We ran scalar-relativistic LDA on an isolated neutral Sb–Pt atom pair (b = 0 trajectory on the lowest electronic state found, as a function of relative translational energy) (remark: not checked against measurements; lacks spin-orbit coupling, which matters here) and found that its distance of closest approach r0 at E = 1 eV is 1.843 Å, its distance of closest approach r0 at E = 3 eV is 1.792 Å, its distance of closest approach r0 at E = 10 eV is 1.674 Å, its distance of closest approach r0 at E = 30 eV is 1.501 Å and its distance of closest approach r0 at E = 100 eV is 1.256 Å.

We ran scalar-relativistic r2SCAN on an isolated neutral Li–N atom pair (b = 0 trajectory on the lowest electronic state found, as a function of relative translational energy) (remark: not checked against measurements) and found that its distance of closest approach r0 at E = 1 eV is 1.259 Å, its distance of closest approach r0 at E = 3 eV is 1.156 Å, its distance of closest approach r0 at E = 10 eV is 0.913 Å, its distance of closest approach r0 at E = 30 eV is 0.637 Å, its distance of closest approach r0 at E = 100 eV is 0.4208 Å and its distance of closest approach r0 at E = 300 eV is 0.274 Å.

We ran scalar-relativistic MP2 on an isolated neutral Cr–Mn atom pair (b = 0 trajectory on the lowest electronic state found, as a function of relative translational energy) (remark: not checked against measurements; far from CCSD(T), as second order isn't enough) and found that its distance of closest approach r0 at E = 3 eV is 1.527 Å, its distance of closest approach r0 at E = 10 eV is 1.140 Å and its distance of closest approach r0 at E = 30 eV is 1.045 Å.

We ran scalar-relativistic CCSD(T) on an isolated pair of neutral Mg and Ag atoms (lowest electronic state found, head-on collision, by centre-of-mass energy) (remark: not checked against measurements) and found that its distance of closest approach r0 at E = 1 eV is 1.947 Å, its distance of closest approach r0 at E = 3 eV is 1.774 Å, its distance of closest approach r0 at E = 10 eV is 1.516 Å, its distance of closest approach r0 at E = 30 eV is 1.264 Å, its distance of closest approach r0 at E = 100 eV is 0.998 Å and its distance of closest approach r0 at E = 300 eV is 0.748 Å.